Simulation summary

According to PBEsol, elpasolite AlH₆LiNa₂ ([110] axis strained uniaxially by +1%) (remark: without LO-TO splitting) has a highest phonon wavenumber at q = 0 (without LO–TO splitting) of 1640 cm^-1.

According to PBEsol, NiSe (P4₂/mmc) ([001] axis strained uniaxially by +3%) (remark: without LO-TO splitting) has a highest phonon wavenumber at q = 0 (without LO–TO splitting) of 313 cm^-1.

According to PET-OMAD-S (machine-learned potential), CGe₇ (P3m1) (remark: without LO-TO splitting) has a highest phonon wavenumber at q = 0 (without LO–TO splitting) of 611 cm^-1.

At the GFN1-xTB (tight binding) level, fluorite-type NiSi₂ (remark: without LO-TO splitting) shows a highest phonon wavenumber at q = 0 (without LO–TO splitting) of 188 cm^-1.